Crystal & Symmetry & System & Theory & Single-atom (Einstein) wavenumber (stiffest axis, with all other atoms held) [cm-1] & Single-atom (Einstein) wavenumber (middle axis, with all other atoms held) [cm-1] & Single-atom (Einstein) wavenumber (softest axis, with all other atoms held) [cm-1] \\
\hline
4H-SiC & P63mc & S on C's site next to Si on C's site, 4H polytype, charge 0, C1 symmetry, atom: the defect's Si, with 4 Si as neighbours & r2SCAN meta-GGA & 541 & 523 & 500 \\